DFT results

When Mo-site Al at the symmetric tilt grain boundary with (114) boundary plane and [1-10] tilt axis in C11b MoSi2 (Mo substitutional site, 2.1 Å off the boundary plane, 1 solute/0.81 nm²) is calculated with DFT-r2SCAN (remark: not checked against measurements), the solute segregation energy, referenced to a substitutional site in bulk MoSi2 (negative values favour segregation) is -1.55 eV.